Computed values

| Crystal | Space group | Theory | Result |
|---|---|---|---|
| GaIn15Mg4 | P4/mmm, tetragonal | r2SCAN | electron occupation of the 5s subshell per indium atom 1.3; centre of gravity of the occupied In 5s states with respect to the Fermi energy -4.87 eV; electron occupation of the 5p subshell per indium atom 2.0; centre of gravity of the occupied In 5p states with respect to the Fermi energy -3.52 eV; electron occupation of the 4s subshell per gallium atom 1.5; centre of gravity of the occupied Ga 4s states with respect to the Fermi energy -4.76 eV |
| ZnIrRuNb | F-43m, cubic | r2SCAN | electron occupation of the 3d subshell per zinc atom 10; centre of gravity of the occupied Zn 3d states with respect to the Fermi energy -7.68 eV |
| Au6Sr2Ge3 | P-62m, hexagonal | r2SCAN | electron occupation of the 5d subshell per gold atom 9.7; centre of gravity of the occupied Au 5d states with respect to the Fermi energy -4.80 eV; electron occupation of the 4s subshell per germanium atom 1.6; centre of gravity of the occupied Ge 4s states with respect to the Fermi energy -8.92 eV; electron occupation of the 4p subshell per germanium atom 3.3; centre of gravity of the occupied Ge 4p states with respect to the Fermi energy -3.43 eV |
| C9H12N4S | P-1 | r2SCAN+rVV10 | electron occupation of the 3p subshell per sulfur atom 4.4; mean energy of the filled sulfur 3p states measured from the valence band edge -1.07 eV |
| InCa2Ge2 | P4/mbm, tetragonal | r2SCAN | electron occupation of the 5s subshell per indium atom 1.3; centre of gravity of the occupied In 5s states with respect to the Fermi energy -5.62 eV; electron occupation of the 5p subshell per indium atom 2.4; centre of gravity of the occupied In 5p states with respect to the Fermi energy -2.70 eV; electron occupation of the 4s subshell per germanium atom 1.5; centre of gravity of the occupied Ge 4s states with respect to the Fermi energy -8.36 eV |
| C22H14Cl2O | Pc, monoclinic | r2SCAN+rVV10 | electron occupation of the 2p subshell per carbon atom 2.7; mean energy of the filled carbon 2p states measured from the valence band edge -5.19 eV; electron occupation of the 1s subshell per hydrogen atom 0.7; mean energy of the filled hydrogen 1s states measured from the valence band edge -6.27 eV; electron occupation of the 2p subshell per oxygen atom 4.3; mean energy of the filled oxygen 2p states measured from the valence band edge -4.41 eV |
| NbHf2ScN4 | P2/m, monoclinic | r2SCAN | electron occupation of the 2p subshell per nitrogen atom 4.2; centre of gravity of the occupied N 2p states with respect to the Fermi energy -5.54 eV |
| Ni2ZrB2 | I4/mmm, tetragonal | r2SCAN | electron occupation of the 4d subshell per zirconium atom 3.0; centre of gravity of the occupied Zr 4d states with respect to the Fermi energy -3.24 eV; electron occupation of the 3d subshell per nickel atom 8.7; centre of gravity of the occupied Ni 3d states with respect to the Fermi energy -2.70 eV; electron occupation of the 2p subshell per boron atom 2.7; centre of gravity of the occupied B 2p states with respect to the Fermi energy -3.93 eV |